{"compound": "GeBi2Te4", "system": "sheet", "method": "PBEsol", "remark": "doubtful", "electron affinity [eV]": 4.8}
{"compound": "B4PSb3", "space_group": "Amm2", "method": "PBE", "hole mass (harmonic mean over directions) [m_e]": 0.224}